DFT results

Meep, on r2SCAN+rVV10 with the gap of HSE06 predicts that the zinc indium tin nitride Zn3In8Sn3N14 (P21, #4) has a wire grid polarizer contrast ratio at 193 nm of 56.8 dB and a transmission of the wire grid at 193 nm of 28 %.
DFT (r2SCAN) gives the sodium indium antimonide NaInSb4 (Pnma, #62) a total magnetic moment per atom of 0.0 μB/atom.
DFT (r2SCAN) predicts that a (1 0 0)-oriented surface of CaMgSi (calcium magnesium silicide) (Pnma, #62) has an ionization energy of 2.1 eV.
r2SCAN+rVV10 gives intermetallic Au2Zn3 (P-3m1, #164) a volumetric mass density of 11.59 g/cm^3, an energy relative to competing phases of 21 meV/atom, an E_coh of 2.72 eV per atom and a density of states at the Fermi level of 0.29 per eV per atom.
DFT (r2SCAN) predicts that Ga2OF4 (P-1, #2) has a total magnetic moment per atom of 0.0 μB/atom.
DFT (r2SCAN) predicts that Al3InSbAs3 (R3m, #160) has an E_form of -0.5 eV per atom.
DFT (r2SCAN) gives the barium beryllium titanium oxide Ba2Be2TiO6 (R-3m, #166) a bulk modulus of 123 GPa.
HSEsol, of the electrons alone, at long wavelengths gives Sb4B2O9 (P21, #4) an optical refractive index of 1.692 and a birefringence of 0.269.
hybrid DFT (HSE06) predicts that rhombohedral yttrium oxyfluoride has a largest principal value of the lattice thermal conductivity tensor at 300 K (HSE06, phonon BTE) of 7.04 W/m-K.
DFT (r2SCAN) predicts that intermetallic Fe2Co3Al (Cmmm, #65) has a total magnetic moment per atom of 1.7 μB/atom.
DFT (r2SCAN) predicts that a (3 2 1)-oriented surface of tetragonal dimolybdenum boride has an E_surf of 3.3 J/m^2.
DFT (r2SCAN) predicts that the cesium thallium gallium antimonide Cs6TlGaSb4 (P-1, #2) has a volume of 51 Å³/atom.
DFT (r2SCAN) gives LaB2C2 (P4/mbm, #127) a volumetric mass density of 5.28 g/cm^3, an energy relative to competing phases of -80 meV/atom, an E_coh of 6.82 eV per atom and a density of states at the Fermi level of 0.18 per eV per atom.
rev-vdW-DF2 predicts that W2Si2AsP5 (P3m1, #156) has a volume of 18 Å³/atom.
hybrid DFT (HSE06) gives Sn4BiPTe4 (Cm, #8) a calculated smallest valence-to-conduction band separation at the same k-point of 0.29 eV.
DFT (r2SCAN) predicts that Ba4Ru2O9 (P63/mmc) has a volume of 17 Å³/atom.
Boltzmann equation in PET-OMat, on a structure that the potential relaxed and DFT didn't predicts that CuPdO2 (P42/mmc) (temperature: 300) has a relative coherence contribution to the lattice thermal conductivity at 300 K (BTE, machine-learned potential) of 2.00 %, a Γ_4ph/Γ_total of heat-carrying modes (300 K, BTE, ML potential) of 10.5 %, a cutoff MFP giving half of the total lattice thermal conductivity at 300 K by the BTE with a machine-learned force field of 101.5 nm, a MLIP lattice thermal conductivity in the a direction at 300 K from the phonon BTE of 28.31 W/m-K, a κL along b at 300 K (BTE, MLIP) of 28.31 W/m-K and a c-axis κ_lat at 300 K from Boltzmann transport with a machine-learned force field of 33.47 W/m-K.
hybrid DFT (HSE06) gives Tl2AgAuGe2Te6 (C2/c) a calculated smallest valence-to-conduction band separation at the same k-point of 0.86 eV.
r2SCAN+rVV10 predicts that TaHgSeS (Pc, #7) has a maximum local magnetic moment of 0.21 Bohr magnetons, a μ_0M_s of 0.00 T, a magnitude of the spin polarisation of the Fermi-level density of states of 0.00 % and an energy change from FM to the most stable non-FM ordering of -12 meV per magnetic atom.
DFT (LDA) gives Cr3S4-type tricobalt tetraselenide a shear elastic modulus of 56 GPa and an elastic modulus (E) of 146 GPa.
r2SCAN+U gives Mg4WO5 (I4/m) a maximum local magnetic moment of 0.92 Bohr magnetons, a μ_0M_s of 0.00 T and an energy change from FM to the most stable non-FM ordering of -137 meV per magnetic atom.
DFT (PBEsol) predicts that V2H (divanadium hydride) (C222, #21) has a bulk modulus of 201 GPa. Measurements on VH0.5 (alloy) find a bulk modulus of 193.5 GPa (298 K, DAC XRD compression).
an NMR calculation (GIPAW in PBEsol, calibrated on measured shifts) gives the lithium beryllium phosphide LiBeP (P4/nmm, #129) (element: P) an average NMR chemical shift of phosphorus-31 of -449 ppm.
DFT (r2SCAN) gives Y2Ti2O7 (yttrium dititanate) (P-1, #2) a static dielectric constant κ of 28.
r2SCAN+rVV10 gives Ga2As2HBr (R3m) an E_form of -0.4 eV per atom.
isotropic Eliashberg theory in r2SCAN predicts that NbBeSi (P63/mmc) (spin-orbit: if heavy) has a superconducting critical temperature Tc from the isotropic Eliashberg equations of 0.4 K.
hybrid DFT (HSE06) gives the beryllium niobium oxide Be2Nb2O7 (P-1, #2) a calculated band gap Eg of 4.6 eV.
r2SCAN+rVV10 gives Sc2TeS2 (Immm, #71) a κ_lat along the a axis at 300 K from the phonon Boltzmann equation in r2SCAN of 7.38 W/m-K, a κL along b at 300 K (r2SCAN, phonon BTE) of 8.01 W/m-K, a c-axis κ_lat at 300 K from first-principles Boltzmann transport (r²SCAN) of 4.66 W/m-K, a κ-weighted median phonon MFP (r2SCAN, BTE, 300 K) of 24.1 nm, a Tr(κL)/3 of the isotopically pure material at 300 K (BTE, r2SCAN functional) of 6.76 W/m-K and a four-phonon contribution to the total scattering rate of heat-carrying phonons at 300 K (dispersion-corrected r2SCAN) of 19 %.
r2SCAN+rVV10, with independent particles gives the iridium gallium germanide Ir2GaGe (Pmn21, #31) a thin-film extinction coefficient (k) at λ = 193 nm of 2.10, a film refractive index at 193 nm of 2.27 and a thickness for OD 3 at 193 nm of 50 nm.
DFT (r2SCAN) gives epsilon-vanadyl phosphate (Cc, #9) a volumetric mass density of 3.29 g/cm^3, an energy relative to competing phases of -71 meV/atom and an E_coh of 5.61 eV per atom.
hybrid DFT (HSE06) gives h-BN-type magnesium oxide a calculated band gap Eg of 5.0 eV. When MgO (Fm-3m) is measured, the band gap is 7.8 eV (direct).
r2SCAN+U predicts that the titanium niobium tungsten oxide Ti2NbWO8 (P2/m, #10) has a volumetric mass density of 6.28 g/cm^3.